Simulation summary

[r2SCAN] zinc-blende ZnSe in F-43m, (110) surface: r2SCAN E_ads(H2, molecular) = -0.05 eV
[the study of a defect in HSE06 (with r2SCAN's lattice and size correction)] ZnMoO4 in P2/c, Al on Zn's site: depth of the deepest CTL from the closest band edge (HSE06 hybrid functional) = 0.37 eV, Al donor level below the conduction band minimum (HSE06) = 0.37 eV